With LC-ωPBE-D3(BJ)/SMD//B3LYP-D4, we obtain for the oxidation of the Si–Si bond in the silicon cluster model Si(OH)<sub>2</sub>F-SiH<sub>3</sub> by HO<sub>2</sub>⁻ in aqueous solution (reactants plus 3 explicit H2O, etchant conc. 1 M, multistep oxidative route) (remark: this method missed its lab check; the change with temperature is unreliable) a log₁₀(k<sub>TST</sub>/s⁻¹) per bond (80 °C, [etchant] = 1 M) of 4.4.

Calculations on the aqueous Si-Si cleavage reaction between HF and the Si(SiH<sub>3</sub>)<sub>2</sub>F-SiH<sub>3</sub> cluster model of silicon (3 additional explicit water molecules, 1 M etchant, associative mechanism) with ωB97M-V/C-PCM//B3LYP-D4 (remark: this method missed its lab check; the change with temperature is unreliable; the vibrations don't confirm a saddle) yield a log₁₀(k<sub>TST</sub>/s⁻¹) per bond (80 °C, [etchant] = 1 M) of -3.2.

With ωB97M-V/C-PCM//B3LYP-D4, we obtain for the aqueous reaction of H<sub>3</sub>PO<sub>4</sub> with Si(NH<sub>2</sub>)<sub>2</sub>F–NHSiH<sub>3</sub> (a molecular model of silicon nitride) to cleave the Si–N linkage (no further explicit waters, etchant at 1 mol/L, associative path) (remark: this method missed its lab check; the change with temperature is unreliable; probably overstates the barrier, as another protonated group would leave first; ωB97M-V's Si-N barriers are far below those from measured etch rates) a log₁₀(k<sub>TST</sub>/s⁻¹) per bond (80 °C, [etchant] = 1 M) of 6.0 and a log₁₀(k<sub>TST</sub>/s⁻¹) per bond (160 °C, [etchant] = 1 M) of 7.5.

With r2SCAN-D4/SMD//B3LYP-D4, we obtain for the aqueous-phase hydrolysis of the Ga-P linkage by H<sub>3</sub>O⁺ in the Ga(OH)<sub>2</sub>(H<sub>2</sub>O)-PH<sub>2</sub> cluster representing GaP (explicit solvation by 6 extra waters, 1 molar etchant, hydrolytic mechanism) (remark: this method missed its lab check; the change with temperature is unreliable; the metal has fewer neighbors than in many solids, so may react far more easily than its film; the metal may hold too few waters; ωB97M-V's barriers on metals are below measured ones) a log₁₀(k<sub>TST</sub>/s⁻¹) per bond (80 °C, [etchant] = 1 M) of 5.0 and a log₁₀(k<sub>TST</sub>/s⁻¹) per bond (160 °C, [etchant] = 1 M) of 6.4.

With ωB97M-V/C-PCM//B3LYP-D4, we obtain for Ga-O bond breaking by HF(aq) plus H<sub>3</sub>O⁺(aq) in Ga<sub>2</sub>O<sub>3</sub> modeled as a GaF<sub>2</sub>(H<sub>2</sub>O)-OGa(OH)<sub>2</sub>(H<sub>2</sub>O) cluster (1 M pre-complexed etchant, +3 explicit H2O, new metal-ligand bond forms first) (remark: this method missed its lab check; the change with temperature is unreliable; the metal has fewer neighbors than in many solids, so may react far more easily than its film; the metal may hold too few waters; ωB97M-V's barriers on metals are below measured ones; forms with a further bridge, which can be much lower, were left out) a common logarithm of the transition-state theory (TST) rate per bond per second with 1 molar pre-associated etchant at 80 °C of 6.1.

Calculations on the aqueous cleavage of the Si-O bond of Si(OH)2-O in the ring Si(OH)2O(Si(OH)2O) (a cluster model of strained SiO2) by F⁻ (3 additional explicit water molecules, 1 M etchant, associative mechanism) with r2SCAN-D4/SMD//B3LYP-D4 (remark: this method missed its lab check; the change with temperature is unreliable) yield a log₁₀(k<sub>TST</sub>/s⁻¹) per bond (80 °C, [etchant] = 1 M) of 9.2.

Calculations on the aqueous cleavage of the Ga-O bond of Ga(OH)2(H2O)-OZn(OH)(H2O)2 (a cluster model of an oxide of In, Ga, Zn or Sn, such as IGZO or ITO) by acid hydrolysis with H3O⁺ (explicit solvation by 3 extra waters, 1 molar etchant, hydrolytic mechanism) with r2SCAN-D4/SMD//B3LYP-D4 (remark: this method missed its lab check; the change with temperature is unreliable; the metal has fewer neighbors than in many solids, so may react far more easily than its film; the metal may hold too few waters; ωB97M-V's barriers on metals are below measured ones; forms with a further bridge, which can be much lower, were left out) yield a log₁₀(k<sub>TST</sub>/s⁻¹) per bond (80 °C, [etchant] = 1 M) of 3.2 and a log₁₀(k<sub>TST</sub>/s⁻¹) per bond (160 °C, [etchant] = 1 M) of 4.8.

With r2SCAN-D4/SMD//B3LYP-D4, we obtain for the wet-etch step in which liquid water breaks the Si-C bond of Si(CH<sub>2</sub>SiH<sub>3</sub>)(OH)<sub>2</sub>-CH<sub>2</sub>SiH<sub>3</sub> (cluster model for SiC or SiCO) (direct pathway with no adduct intermediate, in pure water, 3 extra water molecules treated explicitly) (remark: this method missed its lab check; the change with temperature is unreliable) a log10 k (Eyring, per bond, k in s⁻¹, 80 °C, pure water) of -14.2 and a log10 k (Eyring, per bond, k in s⁻¹, 160 °C, pure water) of -10.9.

With PBE0-D3(BJ)/SMD//B3LYP-D4, we obtain for the aqueous oxidation of the Ga-As bond of Ga(OH)2(H2O)-AsH2 (a cluster model of GaAs) by HO2⁻ (3 further explicit waters, etchant at 1 mol/L, multistep oxidation) (remark: this method missed its lab check; the change with temperature is unreliable; leaves out a competing branch in which the oxidant splits; B3LYP-D4 and ωB97M-V disagree, so the saddle may be misplaced; the metal has fewer neighbors than in many solids, so may react far more easily than its film; the metal may hold too few waters; ωB97M-V's barriers on metals are below measured ones) a log₁₀(k<sub>TST</sub>/s⁻¹) per bond (80 °C, [etchant] = 1 M) of 1.1.

Calculations on the aqueous cleavage of the Si-O bond of SiF2-O in the ring SiF2O(SiH2O) (a cluster model of strained SiO2) by acid hydrolysis with H3O⁺ (3 additional explicit water molecules, 1 M etchant, associative mechanism) with DLPNO-CCSD(T)/CBS//B3LYP-D4 plus ωB97M-V/SMD solvation (remark: this method missed its lab check; the change with temperature is unreliable; rough, as its top isn't a saddle; probably too high, as the hydronium must stay beside the bond) yield a log₁₀(k<sub>TST</sub>/s⁻¹) per bond (80 °C, [etchant] = 1 M) of 5.8 and a log₁₀(k<sub>TST</sub>/s⁻¹) per bond (160 °C, [etchant] = 1 M) of 5.5.

With DLPNO-CCSD(T)/CBS//B3LYP-D4 plus ωB97M-V/SMD solvation, we obtain for the Si–N bond-breaking reaction between HF<sub>2</sub>⁻ and a cluster mimicking silicon nitride (Si(NHSiH<sub>3</sub>)<sub>3</sub>-NH<sub>2</sub>) under aqueous conditions (3 additional explicit water molecules, 1 M etchant, associative mechanism) (remark: this method missed its lab check; the change with temperature is unreliable; ωB97M-V's Si-N barriers are far below those from measured etch rates) a log₁₀(k<sub>TST</sub>/s⁻¹) per bond (80 °C, [etchant] = 1 M) of 4.8.

With PBE0-D3(BJ)/SMD//B3LYP-D4, we obtain for the aqueous cleavage of the Ge-Si bond of Ge(GeH3)(SiH3)(OH)-SiH3 (a cluster model of SiGe) by OH⁻ (3 further explicit waters, etchant at 1 mol/L, associative path) (remark: this method missed its lab check; the change with temperature is unreliable; ωB97M-V's barriers for Ge and SiGe are far above those from measured etch rates) a log₁₀(k<sub>TST</sub>/s⁻¹) per bond (80 °C, [etchant] = 1 M) of -1.5.

Calculations on the oxidation of the Si–Si bond in the silicon cluster model SiH<sub>2</sub>(OH)-Si(SiH<sub>3</sub>)<sub>3</sub> by HO<sub>2</sub>⁻ in aqueous solution (reactants plus 3 explicit H2O, etchant conc. 1 M, multistep oxidative route) with PBE0-D3(BJ)/SMD//B3LYP-D4 (remark: this method missed its lab check; the change with temperature is unreliable) yield a log₁₀(k<sub>TST</sub>/s⁻¹) per bond (80 °C, [etchant] = 1 M) of 6.1.

Calculations on the aqueous-phase hydrolysis of the Si-O linkage by H<sub>3</sub>O⁺ in the Si(OH)<sub>2</sub>F-OSiH<sub>3</sub> cluster representing SiO<sub>2</sub> (4 additional explicit water molecules, 1 M etchant, associative mechanism) with PBE0-D3(BJ)/SMD//B3LYP-D4 (remark: this method missed its lab check; the change with temperature is unreliable; probably too high, as the hydronium must stay beside the bond) yield a log₁₀(k<sub>TST</sub>/s⁻¹) per bond (80 °C, [etchant] = 1 M) of 0.8 and a log₁₀(k<sub>TST</sub>/s⁻¹) per bond (160 °C, [etchant] = 1 M) of 0.9.

Calculations on H<sub>3</sub>PO<sub>4</sub>-assisted hydrolysis of the B–O bond in the B<sub>2</sub>O<sub>3</sub> cluster model B(OH)<sub>2</sub>-OB(OH)<sub>2</sub> in aqueous solution (3 additional explicit water molecules, 1 M etchant, associative mechanism) with LC-ωPBE-D3(BJ)/SMD//B3LYP-D4 (remark: this method missed its lab check; the change with temperature is unreliable) yield a log₁₀(k<sub>TST</sub>/s⁻¹) per bond (80 °C, [etchant] = 1 M) of 4.5 and a log₁₀(k<sub>TST</sub>/s⁻¹) per bond (160 °C, [etchant] = 1 M) of 4.3.

With PBE0-D3(BJ)/SMD//B3LYP-D4, we obtain for Ge-H oxidation of GeH(GeH<sub>3</sub>)<sub>2</sub>-H (Ge cluster model) by HOCl(aq) (3 extra explicit waters, c(etchant) = 1 mol/L, oxidation in one step) (remark: this method missed its lab check; the change with temperature is unreliable; B3LYP-D4 and ωB97M-V disagree, so the saddle may be misplaced; ωB97M-V's barriers for Ge and SiGe are far above those from measured etch rates) a log₁₀(k<sub>TST</sub>/s⁻¹) per bond (80 °C, [etchant] = 1 M) of -2.3.

With ωB97M-V/C-PCM//B3LYP-D4, we obtain for Si–Si bond rupture in aqueous medium with F⁻ as the etching species (silicon represented by the cluster Si(OH)<sub>3</sub>–SiH<sub>3</sub>) (2 additional explicit water molecules, 1 M etchant, associative mechanism) (remark: this method missed its lab check; the change with temperature is unreliable; B3LYP-D4 and ωB97M-V disagree, so the saddle may be misplaced) a log₁₀(k<sub>TST</sub>/s⁻¹) per bond (80 °C, [etchant] = 1 M) of 7.0.

Calculations on the aqueous cleavage of the Si-O bond of SiF3-OSO2OH (a cluster model of SiO2 in sulfuric acid) by H3PO4 (3 additional explicit water molecules, 1 M etchant, associative mechanism) with ωB97M-V/C-PCM//B3LYP-D4 (remark: this method missed its lab check; the change with temperature is unreliable) yield a log₁₀(k<sub>TST</sub>/s⁻¹) per bond (80 °C, [etchant] = 1 M) of 7.2 and a log₁₀(k<sub>TST</sub>/s⁻¹) per bond (160 °C, [etchant] = 1 M) of 8.4.

With r2SCAN-D4/SMD//B3LYP-D4, we obtain for the aqueous reaction of H<sub>3</sub>PO<sub>4</sub> with Si(NHSiH<sub>3</sub>)F<sub>2</sub>–NHSiH<sub>3</sub> (a molecular model of silicon nitride) to cleave the Si–N linkage (3 additional explicit water molecules, 1 M etchant, associative mechanism) (remark: this method missed its lab check; the change with temperature is unreliable; ωB97M-V's Si-N barriers are far below those from measured etch rates) a log₁₀(k<sub>TST</sub>/s⁻¹) per bond (80 °C, [etchant] = 1 M) of 6.9 and a log₁₀(k<sub>TST</sub>/s⁻¹) per bond (160 °C, [etchant] = 1 M) of 6.1.

Calculations on the aqueous cleavage of the Si-N bond of SiF2-NH in the ring SiF2NH(SiH2NH)2 (a cluster model of silicon nitride) by HF with H3O⁺ (3 additional explicit water molecules, 1 M preassociated etchant, associative pathway) with PBE0-D3(BJ)/SMD//B3LYP-D4 (remark: this method missed its lab check; the change with temperature is unreliable; rough, as its top isn't a saddle; ωB97M-V's Si-N barriers are far below those from measured etch rates) yield a common logarithm of the transition-state theory (TST) rate per bond per second with 1 molar pre-associated etchant at 80 °C of 6.7.

With PBE0-D3(BJ)/SMD//B3LYP-D4, we obtain for water attack on SiH(GeH<sub>3</sub>)F–H (molecular model of SiGe) with Si–H bond scission in the aqueous phase (microsolvated by 3 additional waters, in pure water, associative channel) (remark: this method missed its lab check; the change with temperature is unreliable) a log10 k (Eyring, per bond, k in s⁻¹, 80 °C, pure water) of 2.1 and a log10 k (Eyring, per bond, k in s⁻¹, 160 °C, pure water) of 2.8.

Calculations on Y-O bond breaking by HF(aq) plus H<sub>3</sub>O⁺(aq) in Y<sub>2</sub>O<sub>3</sub> modeled as an YCl<sub>2</sub>(H<sub>2</sub>O)-OY(OH)<sub>2</sub>(H<sub>2</sub>O) cluster (1 M pre-complexed etchant, +3 explicit H2O, new metal-ligand bond forms first) with ωB97M-V/C-PCM//B3LYP-D4 (remark: this method missed its lab check; the change with temperature is unreliable; the metal has fewer neighbors than in many solids, so may react far more easily than its film; the metal may hold too few waters; ωB97M-V's barriers on metals are below measured ones; forms with a further bridge, which can be much lower, were left out) yield a common logarithm of the transition-state theory (TST) rate per bond per second with 1 molar pre-associated etchant at 80 °C of 1.9.

Calculations on Si-O bond breaking by F⁻ in the water-solvated Si(CH<sub>3</sub>)<sub>2</sub>(OH)-OH cluster model of a low-dielectric-constant organosilicate (3 additional explicit water molecules, 1 M etchant, associative mechanism) with r2SCAN-D4/SMD//B3LYP-D4 (remark: this method missed its lab check; the change with temperature is unreliable) yield a log₁₀(k<sub>TST</sub>/s⁻¹) per bond (80 °C, [etchant] = 1 M) of -1.6.

Calculations on the aqueous cleavage of the Si-N bond of Si(NH2)2(OH)-NHSiH3 (a cluster model of silicon nitride) by NH2O⁻ (3 further explicit waters, etchant at 1 mol/L, associative path) with LC-ωPBE-D3(BJ)/SMD//B3LYP-D4 (remark: this method missed its lab check; the change with temperature is unreliable; ωB97M-V's Si-N barriers are far below those from measured etch rates) yield a log₁₀(k<sub>TST</sub>/s⁻¹) per bond (80 °C, [etchant] = 1 M) of 3.4.